Simulation summary

amorphous SiO$_2$ surface bearing 4.1 OH groups per nm², reaction O-H* + HfI4 → O-HfI3* + HI, 1.45 nm² cell
functional: optB88-vdW//r²SCAN+rVV10
remark: r2SCAN+rVV10 missed its lab check on barriers; one patch of a glass that a learned potential made; the adsorbed and transition states count from slightly different forms of the surface; the slab has a lower form
E$_a$ from the adsorbed state: 0.49 eV

Si(100)-(2×1), with one H on each dimer atom, etch step (*Si)2(*SiH)SiH + H2O(g) → (*Si)(*SiH)SiH(OH) + *SiH (H2O breaking the Si-Si back bond), 1.18 nm² cell
functional: ωB97M-V//r²SCAN+rVV10 with a CCSD(T) cluster correction
remark: r2SCAN+rVV10 missed its lab check on barriers
intrinsic activation energy (relative to the adsorbed reactant): 1.81 eV
transition-state energy relative to the separated reactants: 1.57 eV
reverse barrier: 1.58 eV
maximum energy climb along the reaction path, from any state to a later one: 1.81 eV